{"compound": "SiO2", "space_group": "P-1", "system": "Pb substituting for Si (site 2 of 2), 1 in 12", "method": "r2SCAN meta-GGA", "unit cell dimension a [Å]": 4.992, "b-axis length [Å]": 7.395, "c lattice constant [Å]": 7.469, "average bond length at the dopant site (4 nearest neighbors) [Å]": 2.020, "per-atom volume change ΔV/V0 [%]": 5.185}
{"compound": "Pb7Bi4Se13", "space_group": "P-1", "method": "r2SCAN meta-GGA", "unit cell dimension a [Å]": 4.255, "b-axis length [Å]": 7.405, "c lattice constant [Å]": 23.88}
{"compound": "IrV3Zr2", "space_group": "#194", "system": "hafnium atom occupying a zirconium lattice site, doped with 8.33% hafnium", "method": "r2SCAN meta-GGA", "unit cell dimension a [Å]": 5.188, "c lattice constant [Å]": 8.481, "average bond length at the dopant site (16 nearest neighbors) [Å]": 3.068, "per-atom volume change ΔV/V0 [%]": -0.168}
{"compound": "PtRuHfSi2", "space_group": "#119", "method": "r2SCAN meta-GGA", "unit cell dimension a [Å]": 3.945, "c lattice constant [Å]": 9.878, "ρ [g cm⁻³]": 11.46, "⟨dNN⟩ [Å]": 2.464, "min. internuclear distance [Å]": 2.273}
{"compound": "MnSbS2Cl", "space_group": "#62", "system": "phosphorus atom occupying a sulfur lattice site (5-fold site), 1 of 16 replaced", "method": "r2SCAN meta-GGA", "remark": "not the ground state", "unit cell dimension a [Å]": 9.497, "b-axis length [Å]": 3.808, "c lattice constant [Å]": 12.35, "average bond length at the dopant site (5 nearest neighbors) [Å]": 2.698, "per-atom volume change ΔV/V0 [%]": -0.778}
{"compound": "Al3Ni2Rh", "space_group": "#123", "system": "silver atom occupying a nickel lattice site, 1 of 8 replaced", "method": "r2SCAN meta-GGA", "unit cell dimension a [Å]": 2.920, "c lattice constant [Å]": 8.871, "average bond length at the dopant site (8 nearest neighbors) [Å]": 2.612, "per-atom volume change ΔV/V0 [%]": 2.772}
{"compound": "MoLa3O6", "space_group": "#148", "method": "HSE06 hybrid DFT", "remark": "not the ground state", "unit cell dimension a [Å]": 10.06, "c lattice constant [Å]": 11.12}
{"compound": "BiSbTe3", "space_group": "#160", "method": "r²SCAN+D3(BJ)", "unit cell dimension a [Å]": 4.337, "c lattice constant [Å]": 31.14}
{"compound": "alpha-GeTe", "space_group": "R3m", "system": "Cd substituting for Ge, 1 in 16", "method": "r2SCAN meta-GGA", "unit cell dimension a [Å]": 4.191, "c lattice constant [Å]": 11.08, "average bond length at the dopant site (6 nearest neighbors) [Å]": 3.088, "per-atom volume change ΔV/V0 [%]": 0.238}
{"compound": "YbCsS2", "space_group": "#194", "system": "selenium atom occupying a sulfur lattice site, 1 of 16 replaced", "method": "r2SCAN meta-GGA", "unit cell dimension a [Å]": 4.069, "c lattice constant [Å]": 16.03, "average bond length at the dopant site (3 nearest neighbors) [Å]": 2.851, "per-atom volume change ΔV/V0 [%]": 0.807}
{"compound": "AuCa2Sr2", "space_group": "#12", "system": "yttrium atom occupying a strontium lattice site, 1 of 12 replaced", "method": "r2SCAN meta-GGA", "remark": "doubtful: the cells may differ in a second way, such as a distortion that only some of them made, so their differences needn't come from the stated change", "unit cell dimension a [Å]": 8.398, "b-axis length [Å]": 13.73, "c lattice constant [Å]": 8.011, "avg. dopant–NN distance [Å]": 2.885, "per-atom volume change ΔV/V0 [%]": -1.263}
{"compound": "MgGeAs2", "space_group": "#122", "system": "gallium atom occupying a germanium lattice site, 1 of 8 replaced", "method": "r2SCAN meta-GGA", "unit cell dimension a [Å]": 5.936, "c lattice constant [Å]": 11.20, "average bond length at the dopant site (4 nearest neighbors) [Å]": 2.449, "per-atom volume change ΔV/V0 [%]": 0.094}
{"compound": "Ga3Pd", "space_group": "#63", "method": "r2SCAN meta-GGA", "unit cell dimension a [Å]": 3.510, "b-axis length [Å]": 8.991, "c lattice constant [Å]": 8.368, "ρ [g cm⁻³]": 7.937, "⟨dNN⟩ [Å]": 2.536, "min. internuclear distance [Å]": 2.524}
{"compound": "HfSe", "space_group": "#109", "method": "r2SCAN meta-GGA", "unit cell dimension a [Å]": 3.550, "c lattice constant [Å]": 12.28}
{"compound": "GeSiC3", "space_group": "Cm", "method": "r2SCAN meta-GGA", "unit cell dimension a [Å]": 10.36, "b-axis length [Å]": 2.867, "c lattice constant [Å]": 7.649}
{"compound": "InAu2Sb", "space_group": "R-3m", "method": "r2SCAN meta-GGA", "unit cell dimension a [Å]": 4.183, "c lattice constant [Å]": 18.11, "ρ [g cm⁻³]": 11.45, "⟨dNN⟩ [Å]": 2.846, "min. internuclear distance [Å]": 2.845}